Simulation summary

RaAs8 in P-1, No. 2 by r2SCAN meta-GGA → magnetic moment 0.0 μB per atom
KHgP3O9 in P212121 by r2SCANh (remark: without LO-TO splitting) → highest zone-center phonon 1276 cm⁻¹
GdAl2 in Fd-3m, (110) surface by r2SCAN meta-GGA → work function 4.0 eV
BiPb2Te2Se2 in C2/m, No. 12 by G₀W₀@r2SCAN → lifetime of electrons at 2 eV by G0W0 12.0 fs, inelastic mean free path of electrons at 2 eV by G0W0 6.2 nm, inelastic mean free path of electrons at 5 eV by G0W0 1.09 nm, lifetime of holes at 2 eV by G0W0 4.4 fs, inelastic mean free path of holes at 2 eV by G0W0 2.0 nm
Cu2HgGeSeS3 in Cm by r2SCAN meta-GGA → volume 21 Å³ per atom
tricalcium tungstate (Ca3WO6) in P2_1/c, No. 14 by r2SCAN, on the structure from r2SCANh → electronic permittivity in r2SCAN 4.03
InCd2AgSe4 in I-42m, No. 121 by r2SCAN+rVV10 → magnetic moment 0.0 μB per atom
MnMg2SbO6 in P1, No. 1 by r2SCAN+U → volume 11 Å³ per atom
ScCu3Se3 in R-3, No. 148, gap: HSE06, wavelength: 589, thickness: 500 by an independent-particle absorption spectrum (r2SCAN, shifted to HSE06's gap) → calculated height of the onset of absorption above the band gap 0.21 eV, refractive index at 589 nm 3.94, birefringence at 589 nm 0.324
NiHf2N in Cmcm, No. 63 by r2SCAN, from the Fermi surface → mean plasma frequency 3.94 eV
Cr5S8(31-2) in C2/m, No. 12 by r2SCAN meta-GGA → surface energy 0.7 J/m²
Cu4SrSi in Cmmm, No. 65 by r2SCAN, from the optical spectrum → plasma energy of the free electrons 5.86 eV